## trigonal Cu$_{2}$PdTe$_{6}$ in P$\bar{3}$1m, no. 162
SevenNet-0 (machine-learned potential) results
remark: without LO-TO splitting
highest phonon wavenumber at q = 0 (without LO–TO splitting): 144 cm^-1

## Sr2RuFeSe6 in C2/m
r²SCAN results
remark: not the ground state; doubtful: it includes the strain energy of another functional's geometry
formation energy from the elements: -0.9 eV per atom

## MnNi5Cu6 in Immm, at 9 GPa
r²SCAN results
mean atomic volume: 11 Å³/atom

## Sb8Se5STe6 in Cm, +3% uniaxial strain along [100], other dimensions held
MACE-MPA-0+D3(BJ) (machine-learned potential) results
strain energy per atom: 3.011 meV/atom
uniaxial stress (tension positive): 1.049 GPa

## trigonal ordered Mg$_{0.5}$Hg$_{0.5}$S in P3m1, no. 156
DFT-LDA results
CBM effective mass: 0.11 m0

## tetragonal Ga$_{4}$GeSb$_{2}$Se in I$\bar{4}$2m, no. 121
HSE results
formation energy from the elements: -0.3 eV per atom

## Mg7Se5Te2 in R3m, -1% uniaxial strain along [11-20]
PBEsol+D3 results
calculated energy band gap: 1.5 eV

## rhombohedral CaO$_{8}$Rb$_{2}$Se$_{2}$ in R$\bar{3}$m, no. 166, (0001) plane strained biaxially by -1.5%
PBEsol+D3(BJ) results
calculated lowest direct band-gap energy E$_{dir}$: 4.040 eV

## monoclinic As$_{2}$Ga$_{3}$N$_{2}$Sb in Pm, no. 6
r²SCAN results
mean atomic volume: 19 Å³/atom

## GeSb$_{2}$Te$_{4}$, ultrathin sheet, uniaxial strain ε$_{xx}$ = -1%, x ∥ shortest lattice vector
HSE06@PBE results
remark: doubtful
ionization energy: 5.1 eV

## hexagonal Ga$_{2}$N$_{6}$Na$_{3}$Tl$_{3}$ in P$\bar{6}$, no. 174
SevenNet-l3i5 (machine-learned potential) results
c$_{44}$: 22.94 GPa
ν$_{H}$: 0.315
longitudinal wave velocity of the polycrystalline aggregate: 3.657 km/s
transverse wave speed c$_{T}$ in a polycrystalline solid: 1.902 km/s
θ$_{D}$ from elastic constants: 250.5 K

## 1T-ZrTe2 in P-3m1, -2% uniaxial strain along [11-20]
rev-vdW-DF2 results
calculated energy band gap: 0.0 eV